Computed values

According to r²SCAN with a full core hole, an O atom (neighbours Ga at 1.80 Å (which has 4 O), Zn at 1.92 Å (4 O), Zn at 1.94 Å (2 O); 2.68 Å from the defect) at an O vacancy (charge 0; the missing O was bonded to 1 Ga and 2 Zn; nearest metals Zn at 1.4 Å, Zn at 1.6 Å, Ga at 1.6 Å, Zn at 3.5 Å and Ga at 3.6 Å) in InGaZnO₄ (amorphous, low density, 5.24 g/cm³) (1 eV broadening, energy scale calibrated to ZnO's measured peak) (remark: not checked against measurements; a learned potential made the glass) has an O K-edge XANES peak height (absolute cross section, peak 1 of 2) of 0.99 Mb and an O K-edge absorption cross section at the 2nd of 2 peaks of 0.99 Mb.
According to r²SCAN with a full core hole, an O atom (of a hydroxyl; neighbours In at 2.14 Å (which has 6 O), In at 2.34 Å (6 O), In at 2.43 Å (5 O); H at 0.969 Å; 0.97 Å from the defect) at interstitial H (charge +1; as a hydroxyl; nearest metals In at 2.5 Å, In at 2.8 Å, In at 2.9 Å, In at 3.1 Å and In at 3.1 Å) in a-InGaZnO (In:Ga:Zn = 3:1:1) (1 eV broadening, energy scale calibrated to ZnO's measured peak) (remark: not checked against measurements; a learned potential made the glass) has an O K-edge XANES peak height (absolute cross section, peak 1 of 3) of 1.34 Mb, an O K-edge absorption cross section at the 2nd of 3 peaks of 0.77 Mb and a peak absorption cross section σ_peak at the oxygen K edge (3rd peak out of 3) of 0.50 Mb.
At the r²SCAN with half a core hole level, an O atom (neighbours Zn at 1.94 Å (which has 4 O), In at 2.16 Å (6 O), In at 2.20 Å (5 O)) in a-InGaZnO (In:Ga:Zn = 5:1:6) (defect-free, quenched sample 1, 1 eV broadening, energy scale calibrated to ZnO's measured peak) (remark: not checked against measurements; a learned potential made the glass) shows an O K-edge XANES peak height (absolute cross section, peak 1 of 4) of 1.12 Mb, an O K-edge absorption cross section at the 2nd of 4 peaks of 0.69 Mb, a peak absorption cross section σ_peak at the oxygen K edge (3rd peak out of 4) of 0.79 Mb and an O K-edge XAS peak cross-section (peak 4 of 4) of 0.56 Mb.
According to LAK with a full core hole on r²SCAN geometries, an O atom (neighbours Ga at 1.84 Å (which has 4 O), Ga at 1.85 Å (4 O), In at 2.12 Å (6 O)) in non-crystalline In-Ga oxide of metal composition In:Ga = 1:1 (defect-free, quenched sample 1, 1 eV broadening, energy scale calibrated to ZnO's measured peak) (remark: not checked against measurements; a learned potential made the glass) has an O K-edge XANES peak height (absolute cross section, peak 1 of 3) of 0.74 Mb, an O K-edge absorption cross section at the 2nd of 3 peaks of 0.94 Mb and a peak absorption cross section σ_peak at the oxygen K edge (3rd peak out of 3) of 0.83 Mb.
At the LAK with a full core hole on r²SCAN geometries level, an O atom (neighbours Ga at 1.83 Å (which has 4 O), Zn at 1.92 Å (4 O), Zn at 1.95 Å (4 O)) in a-InGaZnO (In:Ga:Zn = 1:1:2) (defect-free, quenched sample 4, 1 eV broadening, energy scale calibrated to ZnO's measured peak) (remark: not checked against measurements; a learned potential made the glass) shows a height of the only peak in the O K-edge absorption cross-section of 1.00 Mb.
At the LAK with a full core hole on r²SCAN geometries level, an O atom (of a hydroxyl; neighbours Ga at 1.91 Å (which has 4 O), Ga at 1.95 Å (4 O); H at 0.993 Å; 0.99 Å from the defect) at interstitial H (charge +1; as a hydroxyl; nearest metals Ga at 2.4 Å, Ga at 2.5 Å, Ga at 2.5 Å, Ga at 2.7 Å and In at 3.2 Å) in a-InGaZnO (In:Ga:Zn = 1:3:2) (1 eV broadening, energy scale calibrated to ZnO's measured peak) (remark: not checked against measurements; a learned potential made the glass) shows an O K-edge XANES peak height (absolute cross section, peak 1 of 2) of 0.94 Mb and an O K-edge absorption cross section at the 2nd of 2 peaks of 1.72 Mb.
According to r²SCAN with a full core hole, an O atom (neighbours Zn at 1.98 Å (which has 5 O), In at 2.13 Å (4 O), In at 2.16 Å (6 O), In at 2.22 Å (6 O); 2.96 Å from the defect) at an O vacancy (charge 0; the missing O was bonded to 2 In, 1 Ga and 1 Zn; nearest metals Ga at 1.3 Å, In at 2.0 Å, In at 2.4 Å, Zn at 2.5 Å and In at 3.5 Å) in amorphous In-Ga-Zn oxide (In:Ga:Zn = 4:1:1) (1 eV broadening, energy scale calibrated to ZnO's measured peak) (remark: not checked against measurements; a learned potential made the glass) has an O K-edge XANES peak height (absolute cross section, peak 1 of 6) of 0.71 Mb, an O K-edge absorption cross section at the 2nd of 6 peaks of 0.86 Mb, a peak absorption cross section σ_peak at the oxygen K edge (3rd peak out of 6) of 0.77 Mb, an O K-edge XAS peak cross-section (peak 4 of 6) of 0.67 Mb, an O K-edge XAS peak cross-section (peak 5 of 6) of 0.56 Mb and an O K-edge XAS peak cross-section (peak 6 of 6) of 0.49 Mb.
At the r²SCAN with half a core hole level, the mean spectrum of 32 random O atoms in amorphous In2O3 (defect-free, 1 eV broadening, energy scale calibrated to ZnO's measured peak) (remark: not checked against measurements; a learned potential made the glass) shows an O K-edge XANES peak height (absolute cross section, peak 1 of 2) of 1.06 Mb and an O K-edge absorption cross section at the 2nd of 2 peaks of 0.88 Mb.